We ran r2SCAN+U on Ag3PuI2Cl6 (space group C2/m) and found that its volume is 28.9 Å³/atom.